Calculated properties

| Crystal | Symmetry | System | Method | Remark | Result |
|---|---|---|---|---|---|
| bixbyite In2O3 | Ia-3, cubic | gallium–gallium defect pair (Ga(In)–Ga(In)), in its lowest form at each charge | DD-r²SCAN | the pair may not be bound; not checked against measurements | (+/0) donor level above the valence band 1.08 eV; d(ET − EV)/dp, +1/0 level -17 meV/GPa; pressure coefficient of the (+1/0) transition level relative to the conduction band, as depth below the CBM 53 meV/GPa |
| reaction of HfFI3 with HF to form HfF2I2 and HI in the gas phase | - | - | ωB97X-D3(BJ) | - | distance between the Hf and I atoms of the reacting bond in the first reactant 2.65 angstrom; Hf-I Mayer BO (reacting bond, reactant 1) 1.21; atomic charge of Hf in the first reactant from Hirshfeld population analysis 0.55 e; length of the reacting H–F bond in the second reactant 0.93 angstrom; Mayer bond order of the second reactant's reacting hydrogen–fluorine bond 0.97 |
| wurtzite GaN | P63mc | Fe on Ga's site next to a vacancy of N, net spin 4 μB at charge +2 and 5 μB at charge +1 | r²SCAN + one-dimensional multiphonon theory with HSE06 coupling | other routes probably dominate; such values missed their lab check badly, and real capture can be far faster | electron-capture cross section of the +2 charge state at 300 K, direct multiphonon process 2.7e-18 cm² |
| polar orthorhombic (Pca21) HfO2 with Sr on 6.25% of the cation sites and Nb on 12.5% of the cation sites | - | stress-free, one quasi-random Hf26Nb4Sr2O64 cell, single domain, axis 1 the long one and 3 along the polarization as counted from fluorite | HSE06 | not checked against measurements | elastic tensor component C11 267 GPa; elastic tensor component C22 374 GPa; elastic tensor component C33 383 GPa; elastic tensor component C23 122 GPa; elastic tensor component C13 74 GPa; elastic tensor component C12 101 GPa |
| AlAs (F-43m) with a substitutional carbon concentration of 1.4×10²¹ cm⁻³ (6.25% of the arsenic sublattice) | - | periodic array of neutral dopants, at the undoped r2SCAN lattice, no spin-orbit coupling | r2SCAN | the same calculation in HSE06 missed its lab check | calculated carrier-induced bandgap shift at matched hole density (undoped host, uniform neutralising background) 0.049 eV; m*_opt (undoped host + jellium, same hole concentration) 0.583 mₑ; unscreened Drude plasma frequency of the pure host with equivalent jellium-compensated hole doping 1.80 eV |
| dissociation of adsorbed SiF3N(CH3)2 into adsorbed SiF2N(CH3)2 and F on the Co/Si-terminated CoSi2(110) surface | - | - | r²SCAN+rVV10//rev-vdW-DF2 | not checked against measurements | reaction energy relative to isolated adsorbed species, without coadsorbate interactions -0.60 eV |
| hydroxylated SnO2(110) surface of rutile carrying 4.7 terminal plus 4.7 bridging OH per nm² | - | C atom (in C2F3O2; bonded to 3 F and C) of the adsorbed product of the step OH* + CF3COOH → O2CCF3* + H2O, coverage 0.78 per nm² | HSE06 ΔSCF on r²SCAN+rVV10 geometries | not checked against measurements; the product may have lower forms | C 1s core-level shift with respect to C bound to 3 F and another C in gaseous CF3COOH -1.86 eV |
| Si–Si cleavage step in silicon wet etching by aqueous OH⁻ with N(CH3)4⁺ (cluster model SiH2(OH)-SiH3) | - | 3 further explicit waters, etchant at 1 mol/L, its parts already together, associative path | ωB97M-V/C-PCM//B3LYP-D4 | this method missed its lab check | free energy of activation ΔG_act (25 °C, max. rise from reactants or any prior minimum) 49.9 kJ mol⁻¹; log10 of the per-bond transition state theory rate in s⁻¹ at 25 °C with 1 M preformed etchant complex 4.0 |